crystal, space group, method, remark, energy of mixing from Cd2Hg2S3Se and Zn2Hg2S3Se in the Pmm2 structure [meV/atom]
ZnCdHg2S3Se, Pmm2, PBEsol+D3(BJ), doubtful: it includes the strain energy of another functional's geometry, 2.220